With scalar-relativistic r2SCAN, we obtain for an isolated neutral Cl–Ti atom pair (spin treatment: unrestricted, state: lowest found) a net number of unpaired spins (0.2 Å apart) of 3, a net number of unpaired spins (0.25 Å apart) of 1, a net number of unpaired spins (0.3 Å apart) of 1, a net number of unpaired spins (0.35 Å apart) of 1, a net number of unpaired spins (0.4 Å apart) of 1 and a net number of unpaired spins (0.5 Å apart) of 3. With PBEsol ΔSCF on r2SCAN geometries, we obtain for N on C's site next to interstitial N in 4H-SiC (P63mc) (4H polytype, charge 0, on the C site with 4 Si at 1.88 to 1.90 Å, atom: C with 4 Si at 1.90 to 1.92 Å, 3.1 Å from the defect) (remark: such values missed their lab check) a core-level C 1s binding-energy shift (relative to the same site in the perfect crystal) of 0.28 eV and a core-level C 1s binding-energy shift (relative to the mean over C's sites in the perfect crystal) of 0.30 eV.